When ordered Ga0.5Al0.5N (space group R3m) (uniaxial strain ε = -0.5% along [1-100]) is calculated with DFT (PBE), the elastic strain energy is 0.225 meV atom⁻¹ and the stress along the uniaxial loading direction (positive for tension) is -1.453 GPa.